Calculated properties

crystal & space group & case & functional & remark & result \\
\hline
InScCu2O4 & P-3m1 & at 300 K & r²SCAN & - & median free path (heat carriers) 160 nm; median speed (heat carriers) 3.1 km/s; median lifetime (heat carriers) 44 ps \\
MgNiF6 & R-3 & electrons & HSE06 with spin–orbit coupling & The electrons are so heavy that they may hop rather than move in bands, which the calculation assumes & Seebeck coefficient at 900 K (doping 1e+18 per cm³) -884 μV/K; Seebeck coefficient at 900 K (doping 1e+19 per cm³) -686 μV/K; Seebeck coefficient at 900 K (doping 1e+20 per cm³) -487 μV/K; Seebeck coefficient at 900 K (doping 1e+21 per cm³) -288 μV/K \\